O vacancy near the amorphous Al2O3/amorphous InGa3Zn2O8 interface, d = 1.9 Å from interface 1 into a-Al2O3, first shell 2 Al / 1 Ga / hybrid DFT (HSE06) (remark: one site in one model; one charge is only metastable; a nearby site is lower; a lower state of another sort isn't counted; a lower structure may be missing; this method missed its lab check) / ε(+2/+1) − E_VBM, a-InGa3Zn2O8 3.49 eV / E_CBM(a-InGa3Zn2O8) − ε(+2/+1) -0.63 eV / ε(+2/+1) − E_VBM, a-Al2O3 3.19 eV / E_CBM(a-Al2O3) − ε(+2/+1) 2.24 eV / ε(+2/0) − E_VBM, a-InGa3Zn2O8 3.24 eV / E_CBM(a-InGa3Zn2O8) − ε(+2/0) -0.38 eV